GaAl4As5 in R3m, Ge substituting for As (site 2 of 5), 1 in 15; DFT (PBE) (remark: doubtful: it includes the strain energy of another functional's geometry); substitution energy: 1.8 eV
Ga<sub>2</sub>InN<sub>3</sub> in Cm, point defect Pb<sub>In</sub> (site 1 of 2), 1/4 substitution; PET-OMat-S (machine-learned potential); substitution energy: 2.1 eV
VBiS<sub>4</sub> in P-6m2, point defect Sn<sub>Bi</sub>, 1/4 substitution; PBE+D3(BJ); substitution energy: -1.0 eV
WSiC2 in R3m, B substituting for C (4-fold site), 1 in 14; PET-MAD-S 1.6 (machine-learned potential); substitution energy: 0.8 eV
BiSbSeTe<sub>2</sub> in R3m, point defect Ge<sub>Sb</sub>, 1/7 substitution; PBE+D3(BJ); substitution energy: 0.4 eV
NiFe<sub>2</sub> in P-3m1, point defect Cu<sub>Ni</sub>, 1/9 substitution; MACE-MPA-0 (machine-learned potential); substitution energy: 0.4 eV
rock-salt CdO, point defect P<sub>O</sub>, 1/16 substitution; DFT-LDA (remark: doubtful: it includes the strain energy of another functional's geometry); substitution energy: 4.5 eV
AlGa<sub>2</sub>As<sub>2</sub>Sb in P3m1, point defect Te<sub>As</sub> (next to 3 Al and 1 Ga), 1/8 substitution; DFT (PBEsol) (remark: doubtful); substitution energy: 0.7 eV